DFT results

[PBEsol] Al diffusion along the coincidence interface of Cu(111) with C-terminated 3C-SiC(-1-1-1), matched at 13:9 surface cells, rotated by 13.9°, SiC strained by -1.4% and -1.4% (remark: the same calculation in r2SCAN missed its lab check; an idealized interface): energy of Al in the substitutional position above its ground-state configuration there = 0.00 eV, energy of substitutional Al paired with an Cu-site vacancy, relative to the lowest-energy Al state there = 0.44 eV
[PBEsol] Al hopping along the Cu/TiN coincidence interface (Cu(111) ∥ TiN(111), N-terminated), 4:3 heterointerface supercell, azimuthal angle 30°, misfit strain of -2.4% and -2.4% accommodated in TiN (remark: the same calculation in r2SCAN missed its lab check; an idealized interface): energy of Al in the substitutional position above its ground-state configuration there = 0.00 eV, energy of substitutional Al paired with an Cu-site vacancy, relative to the lowest-energy Al state there = 0.28 eV
[RPBE] Al diffusion along the coincidence interface of Cu(111) with β-Si3N4(0001), 9:1 heterointerface supercell, azimuthal angle 0°, misfit strain of -0.3% and -0.3% accommodated in Si3N4 (remark: the same calculation in r2SCAN missed its lab check; an idealized interface): energy of Al in the substitutional position above its ground-state configuration there = 0.00 eV, energy of substitutional Al paired with an Cu-site vacancy, relative to the lowest-energy Al state there = 0.45 eV, relative stability of the Al interstitial/interstitialcy (energy above the lowest-energy Al state there) = 0.26 eV
[PBEsol] Al diffusion in bulk fcc Cu (remark: the same calculation in r2SCAN missed its lab check): energy of Al in the substitutional position above its ground-state configuration there = 0.00 eV, energy of substitutional Al paired with an Cu-site vacancy, relative to the lowest-energy Al state there = 1.20 eV